DFT results

Nb on Ti's site in amorphous TiSi, mean over sites by RPBE on r2SCAN geometries (remark: not checked against measurements; a learned potential made the glass; sites were chosen for an easy hop of the host's atom) => binding energy to a neighboring Ti vacancy (positive = attractive) 0.03 eV, energy barrier for hopping into an adjacent Ti vacancy 1.07 eV, relative activation energy for vacancy hopping vs Ti (barrier difference less binding) 0.21 eV
V on Ti's site in amorphous Ti47N33O20, mean over sites by RPBE on r2SCAN geometries (remark: not checked against measurements; a learned potential made the glass; sites were chosen for an easy hop of the host's atom) => binding energy to a neighboring Ti vacancy (positive = attractive) -0.12 eV, energy barrier for hopping into an adjacent Ti vacancy 1.02 eV, relative activation energy for vacancy hopping vs Ti (barrier difference less binding) 0.19 eV